Computed values

We ran vdW-DF-C09 on ordered Ca3In0.5Ga0.5O (No. 225) (remark: without LO-TO splitting) and found that its ω_max(Γ) is 341 cm-1.
We ran PET-OMAD-S (machine-learned potential) on V5Mo (No. 164) (+2.4% biaxial strain in the (0001) plane, other dimensions held) (remark: without LO-TO splitting) and found that its ω_max(Γ) is 272 cm-1.